Q: What does LDA on r²SCAN+rVV10 geometries give for a free-standing (111) slab of polar orthorhombic (Pca21) Hf0.5Zr0.5O2 with 5 cation layers ([001] polar axis, Hf and Zr on alternating atomic planes, coverage per 45 Å² of 2 OH⁻ (positive face) and 2 H⁺ (negative face)) (remark: not checked against measurements; sensitive to the arrangement of H)?
A: The E_vac(P+ face) − E_vac(P− face) is 0.04 eV.

Q: What does LDA on r²SCAN+rVV10 geometries give for a free-standing (111) film of 5 cation layers cut from polar orthorhombic (Pca21) HfO2 (polar axis c, with 4 × (O added as a peroxide) on each face per 45 Å² cell) (remark: not checked against measurements; the relaxation didn't fully converge; unsure, as the film's gap is nearly or fully closed in r2SCAN+rVV10; without spin, though a triplet is lower in r2SCAN+rVV10)?
A: The E_vac(P+ face) − E_vac(P− face) is 0.47 eV.